Simulation summary

Formula & Symmetry & System & Functional & Remark & Result \\
\hline
CsTaTe3 & P63/mmc & - & optB86b-vdW & - & total magnetic moment per atom 0.00 Bohr magnetons per atom \\
TlBa$_{2}$NaPo$_{4}$ & I-42m & - & HSE06 & - & computed E$_{g}$ 0.96 eV \\
Pb$_{2}$CO$_{3}$I$_{2}$ & P2$_{1}$/c & - & HSE06 & - & computed min. direct gap 2.98 eV \\
GaZn$_{2}$Rh$_{5}$B$_{2}$ & P4/mbm & - & a learned potential, quasi-harmonic to first order, on a structure that the potential relaxed and DFT didn't & - & orientationally averaged coefficient of linear thermal expansion α at 300 K from a machine-learned interatomic potential 9.8 ×10⁻⁶ K⁻¹; mean α$_{L}$ (ML potential, 300–1000 K) 10.6 ×10⁻⁶ K⁻¹; Grüneisen parameter γ at 300 K (MLIP) 2.12; constant-volume temperature derivative of pressure at 300 K from a machine-learned force field 6.32 MPa/K; linear thermal expansion coefficient along the a axis at 300 K from a machine-learning potential 11.0 ×10⁻⁶ K⁻¹; coefficient of thermal expansion in the b direction at 300 K calculated with a machine learning interatomic potential 11.0 ×10⁻⁶ K⁻¹ \\
YCo3Ge2 & P6/mmm & - & r2SCAN & - & total magnetic moment per atom 0.00 Bohr magnetons per atom \\
BaAuPbSn & Cmcm & - & PBEsol & - & density 9.24 g/cm^3; density of states at the Fermi energy 0.36 per eV per atom \\
InTiTaO6 & P21/c & - & perturbation theory (r2SCAN) & - & ε$_{∞}$ (AMSET input) 5.0 \\
ferroelastic lead phosphate & - & - & HSE06 & - & computed E$_{g}$ 4.83 eV \\
ordered PdIn$_{0.5}$Al$_{0.5}$ & Fm-3m & - & PBEsol & - & density 9.39 g/cm^3; density of states at the Fermi energy 0.32 per eV per atom \\
GaIrLa & I4$_{1}$md & - & r2SCAN & - & total magnetic moment per atom 0.00 Bohr magnetons per atom \\
RhCo$_{2}$GdB$_{2}$ & Cmmm & - & PBEsol & - & fully quasi-harmonic average linear thermal expansivity at 300 K using the PBEsol functional 8.0 ×10⁻⁶ K⁻¹; PBEsol thermal expansion mode cancellation ratio −α$_{neg}$/α$_{pos}$ at 300 K 4 % \\
GaPt$_{7}$ & Fm-3m & - & r2SCAN with the coupling to phonons & - & γ (r2SCAN) 36.43 mJ/(mol K²) \\
L12 Rh$_{3}$V & - & - & LDA & - & attenuation length at a wavelength of 30.4 nm from time-dependent DFT 12.4 nm; attenuation length at a wavelength of 58.4 nm from time-dependent DFT 4.3 nm; R(30.4 nm) from TDDFT 1.21 %; R(58.4 nm) from TDDFT 27.9 % \\
NaSnBr3 & P63 & - & r2SCAN+rVV10 & - & highest piezoelectric coupling k² for thickness-longitudinal vibration 47.6 %; d$_{33}$,max 79.2 pC/N; maximum longitudinal piezoelectric stress coefficient 1.90 C/m2; maximum effective transverse piezoelectric coefficient e$_{31}$,f 0.94 C/m2; g$_{33}$,max 176.3 mV m/N; maximum energy harvesting figure of merit e$_{31}$,f²/ε 3.1 GPa \\
Ag$_{2}$Pd$_{2}$Lu$_{3}$La$_{2}$ & I4mm & - & r2SCAN & the magnetic order is undecided & highest magnetic moment on any atom 0.24 μ_B; μ_0M_s 0.00 T; spin polarization ratio at the Fermi energy (absolute value) 0.0 % \\
sodium tetrafluoroaurate & P4/mbm & - & HSE06 & - & computed min. direct gap 4.20 eV \\
Cu4SI2 & P-3m1 & - & r2SCAN+D4 & - & smallest separation ΔE$_{min}$ to the next band for near-edge hole states 0.00 eV; minimum eigenvalue of the hole effective-mass tensor 0.69 m0; m$_{h}$* along the heaviest direction 8.89 m0; vertical energy spacing from the valence band edge to the next band below 0.00 eV; average in-plane electron effective mass 0.11 m0 \\
MnSrAsF & P4/nmm & - & r2SCAN & or more & m$_{h}$* along the heaviest direction 50 m0 \\
Li2InPb & Fm-3m & - & PBEsol & - & density 6.92 g/cm^3; density of states at the Fermi energy 0.29 per eV per atom \\
V$_{4}$TiB$_{4}$P$_{3}$ & P-6m2 & - & r2SCAN & - & resistivity ρ at 300 K 21.6 micro-ohm cm \\
PtLaN & P4/mmm & - & r2SCAN & - & E$_{f}$ -1.06 eV/atom \\
Ru$_{2}$Y$_{2}$I & R-3m & - & r2SCAN & the magnetic order is undecided & total magnetic moment per atom 0.24 Bohr magnetons per atom \\
Y2NiPo6 & Amm2 & - & r2SCAN+rVV10, from the optical spectrum & - & free-carrier plasma energy 5.64 eV \\
beta-magnesium pyrophosphate & - & - & r2SCAN & - & E$_{f}$ -2.77 eV/atom \\
Pd$_{2}$YSi$_{2}$ & I4/mmm & wavelength: 800, thickness: 10 & PBEsol & - & minimum plasma energy over polarizations 4.63 eV; intermediate principal plasma energy normalized to the largest 0.69; optical reflectance for 800 nm light 65 %; −ε′/ε″ (800 nm) 0.64; lightness L* 76; CIE a* -1 \\
antifluorite potassium hexachloroplatinate & Fm-3m & - & HSE06 & - & computed E$_{g}$ 3.06 eV \\
SnZnK$_{2}$Se$_{4}$ & I-4 & - & r2SCAN+rVV10 & - & total magnetic moment per atom 0.00 Bohr magnetons per atom \\
RhNaKH$_{5}$ & Pmm2 & - & r2SCAN & - & average volume per atom 13.1 Å3/atom \\
Li$_{2}$SbAsTe$_{4}$ & R-3m & - & HSE06 & - & computed E$_{g}$ 0.93 eV \\
yttrium bismuthide & P6$_{3}$/mmc & - & PBEsol & - & resistivity of a square wire of width 8 nm at 300 K 69.9 micro-ohm cm \\
Pb3Sn(CO3)4 & R3m & - & HSE06 & - & computed E$_{g}$ 4.21 eV \\
AgSeF$_{5}$ & P4 & - & r2SCAN, averaged at 300 K & - & direction-averaged hole mass 1.22 m0 \\